δ-ZnCl2(100) on top of trigonal MgCl2(0001) was studied in r2SCAN+rVV10 with HSE06 band edges, where its E_v(ZnCl2) - E_v(MgCl2) equals 0.789 eV and its E_c(ZnCl2) - E_c(MgCl2) equals -0.645 eV.
cubic SrF2(110) on top of cubic GaAs(110) was studied in r2SCAN+rVV10 with HSE06 band edges, where its E_v(SrF2) - E_v(GaAs) equals -6.24 eV and its E_c(SrF2) - E_c(GaAs) equals 1.53 eV.
trigonal MgCl2(0001) on top of cubic InAs(110) was studied in r2SCAN+rVV10 with HSE06 band edges, where its E_v(MgCl2) - E_v(InAs) equals -3.90 eV and its E_c(MgCl2) - E_c(InAs) equals 2.82 eV.
Within r2SCAN+rVV10 with HSE06 band edges, tetragonal LiOH(001) on top of orthorhombic SrGd2O4(001) (remark: 4f levels left out) is found to have an E_v(LiOH) - E_v(SrGd2O4) of -1.33 eV and an E_c(LiOH) - E_c(SrGd2O4) of -0.233 eV.
Within r2SCAN+rVV10 with HSE06 band edges, fluorite CaF2(111) on top of trirutile MgSb2O6(001) is found to have an E_v(CaF2) - E_v(MgSb2O6) of -2.13 eV and an E_c(CaF2) - E_c(MgSb2O6) of 4.09 eV.
cubic K2Se(110) on top of tetragonal KAgO(101), coincidence cell 2 was studied in r2SCAN+rVV10 with HSE06 band edges, where its E_v(K2Se) - E_v(KAgO) equals 0.226 eV and its E_c(K2Se) - E_c(KAgO) equals 0.227 eV.
cubic GaSb(110) on top of half-Heusler NbFeSb(110) was studied in r2SCAN+rVV10 with HSE06 band edges, where its E_v(GaSb) - E_v(NbFeSb) equals 0.106 eV and its E_c(GaSb) - E_c(NbFeSb) equals -0.536 eV.
P63mc CdBr2(0001) [4H polytype] on P-6m2 InSe(0001) was studied in r2SCAN+rVV10 with HSE06 band edges, where its E_v(CdBr2) - E_v(InSe) equals -2.24 eV and its E_c(CdBr2) - E_c(InSe) equals 0.549 eV.